With HSE06 hybrid DFT, we obtain for an Ir substitutional on Pt (Ir_Pt) in Al2CuPt2 (No. 127) (sublattice concentration 1/12) a density of electronic states g(E) within roughly 0.4 eV on either side of the Fermi level of 0.192 states/eV per atom.

Calculations on Mo2AlTaNb4 (No. 123) with DFT (PBEsol) yield a density of electronic states g(E) within roughly 0.4 eV on either side of the Fermi level of 0.794 states/eV per atom.

Calculations on a Br substitutional on S (Br_S) (next to 2 Sn and 1 Ti) in ordered Zr0.5Ti0.5SnS4 (No. 10) (sublattice concentration 1/16) with rVV10 yield a density of electronic states g(E) within roughly 0.4 eV on either side of the Fermi level of 0.175 states/eV per atom.

Calculations on an Al substitutional on Si (Al_Si) (next to 2 Hf, 2 Mo and 2 Pt) in Pt4MoHfSi6 (No. 6) (sublattice concentration 1/12) with HSE06 hybrid DFT yield a density of electronic states g(E) within roughly 0.4 eV on either side of the Fermi level of 0.222 states/eV per atom.

Calculations on Mo2WO6 (No. 136) with GAM yield a density of electronic states g(E) within roughly 0.4 eV on either side of the Fermi level of 0.380 states/eV per atom.

With r2SCAN+SOC, we obtain for a Cd substitutional on Nb (Cd_Nb) (site 2 of 2) in monoclinic Nb6C5 (sublattice concentration 1/18) a density of electronic states g(E) within roughly 0.4 eV on either side of the Fermi level of 0.301 states/eV per atom.

With rev-vdW-DF2, we obtain for TiIrSi (P31m) (remark: doubtful: the average over energy may be far from the value at the Fermi level itself, and can even change the other way) a density of electronic states g(E) within roughly 0.4 eV on either side of the Fermi level of 0.656 states/eV per atom.

Calculations on a neutral Pt vacancy defect (Vac_Pt) (site 5 of 5) in Pt14MoNb (No. 123) (supercell of 32 atoms) with HSE06 hybrid DFT yield a density of electronic states g(E) within roughly 0.4 eV on either side of the Fermi level of 0.588 states/eV per atom.